DFT results

SrTiN₂ (100) surface (P4/nmm), t_film = 13.5 Å by HSE06 hybrid DFT -> E_vac − E_VBM 3.95 eV